{"compound": "TiV2Mn", "space_group": "Immm", "method": "hybrid DFT (HSE06)", "remark": "doubtful: it includes the strain energy of another functional's geometry", "formation energy [eV/atom]": 0.2}
{"compound": "La3Ga2Ge4", "system": "(001)-cut slab, about 8 Å thick (on the ordered crystal's own axes), with Zn for the outermost Ga", "method": "HISS+SOC", "calculated band-gap energy [eV]": 0.0}
{"compound": "MgMnC2O6", "space_group": "R-3", "system": "Cu_Mn, 1 in 4", "method": "WC", "remark": "doubtful: it includes the strain energy of another functional's geometry", "substitution energy E_sub [eV]": 2.4}
{"compound": "TiPt2S2Se4", "space_group": "P-3m1", "system": "Va_Se^{0} (site 2 of 2), 36-atom cell", "method": "vdW-DF-C09", "electronic density of states near the Fermi level (within about 0.4 eV) [states/eV per atom]": 0.362}